Computed values

Crystal	Space group	Theory	Formation energy [eV/atom]
ScCu4Zn	F-43m	r2SCAN	-0.2
Fr₂NaLuBr₆	Fm3̄m, cubic	r²SCAN+rVV10	-2.1
ordered ScGa₀.₅Al₀.₅	Pmma, orthorhombic	r2SCAN	-0.5
C14H12Br2CdN4S2	P-1	r²SCAN+rVV10	-0.1